{"compound": "Ba2Pd6SiP", "space_group": "R-3m", "system": "neutral Pd vacancy, 30-atom cell", "method": "DFT-r2SCAN", "density of states within about 0.4 eV of the Fermi level [states/eV per atom]": 0.350}
{"compound": "BaAu2BiSb", "space_group": "No. 129", "method": "DFT-PBEsol", "formation energy [eV/atom]": -0.61}
{"compound": "MgAg12Sn3", "space_group": "P4/mmm", "system": "neutral Mg-on-Ag antisite (site 2 of 5), 32-atom cell, from the pure elements", "method": "r²SCAN-L", "remark": "doubtful: it includes the strain energy of another functional's geometry", "formation energy [eV]": -0.41}
{"compound": "In5AlP6", "space_group": "No. 5", "system": "P(i)[0] defect, cell size N_atoms = 36", "method": "r²SCAN+D4", "net spin moment of the cell [μB]": 1, "largest spin moment on one atom [μB]": 0.257}
{"compound": "Co2NiGa", "space_group": "No. 123", "method": "SCAN+rVV10", "density of states within about 0.4 eV of the Fermi level [states/eV per atom]": 0.713, "spin polarisation near the Fermi level [%]": -61.35, "largest spin moment on one atom [μB]": 1.631}
{"compound": "IrPdGe2", "space_group": "No. 31", "method": "r²SCAN+SOC", "formation energy [eV/atom]": -0.40}
{"compound": "TiWCo4", "space_group": "P-6m2", "method": "DFT-PBEsol", "density of states within about 0.4 eV of the Fermi level [states/eV per atom]": 1.443, "spin polarisation near the Fermi level [%]": -4.03, "largest spin moment on one atom [μB]": 0.585}
{"compound": "TiMn2S6", "space_group": "No. 12", "system": "2D slab, 2-layer", "method": "rVV10", "work function [eV]": 5.92}
{"compound": "YRh6Si4", "space_group": "No. 187", "method": "AM05", "density of states within about 0.4 eV of the Fermi level [states/eV per atom]": 0.376}
{"compound": "Sc2CuGa2", "space_group": "P4/mbm", "system": "neutral Sc vacancy, 30-atom cell, from the pure elements", "method": "DFT-r2SCAN", "formation energy [eV]": 3.27}
{"compound": "Y4ZnGa3", "space_group": "No. 44", "system": "(010) surface plane, slab thickness = 4.3 Å", "method": "DFT-r2SCAN", "work function [eV]": 3.06}
{"compound": "β-WB", "space_group": "Cmcm", "method": "GAM", "density of states within about 0.4 eV of the Fermi level [states/eV per atom]": 0.385}